bare W(110) surface, bis(cyclopentadienyl)dihydridomolybdenum adsorbed on a full inhibitor layer of (dimethylamino)trimethylsilane (bound by SiMe3(NMe2) → SiC5H14N* + ½ H2; 2.0 per nm²), less one molecule per cell,, lateral cell area: 1.48 nm² by r2SCAN+rVV10 => d_min(C_molecule–W_surface) 2.09 Å, d_min(Mo_molecule–W_surface) 2.57 Å, z(Mo, precursor) − z(top heavy atom, undisturbed layer) -2.7 Å, net QTAIM (Bader) charge of the adsorbed species -1.85 e